{"compound": "MgZn2O3", "space_group": "Imm2", "system": "+1% uniaxial strain along [010]", "method": "vdW-DF", "effective mass of electrons [mₑ]": 0.25}
{"compound": "Pb4S3Se", "space_group": "Imm2", "method": "rev-vdW-DF2", "remark": "doubtful", "effective mass of electrons [mₑ]": 0.16}
{"compound": "Mg4AsI5", "space_group": "I4/mmm", "method": "vdW-DF-C09", "effective mass of electrons [mₑ]": 0.32}
{"compound": "Pb2SnTiO6", "space_group": "Pmm2", "method": "r2SCAN", "remark": "doubtful", "effective mass of electrons [mₑ]": 0.64}
{"compound": "Si3GeN4SeO", "space_group": "P1", "method": "LDA", "effective mass of electrons [mₑ]": 0.69}
{"compound": "AlB5N6", "space_group": "Cm", "method": "LDA", "remark": "doubtful", "effective mass of electrons [mₑ]": 0.50}
{"compound": "La4Hf3O12", "space_group": "R-3", "system": "on the lattice of La4Ti3O12", "method": "PBE", "effective mass of electrons [mₑ]": 1.40}
{"compound": "AgNa3O2", "space_group": "R-3m", "method": "AM05", "effective mass of electrons [mₑ]": 0.71}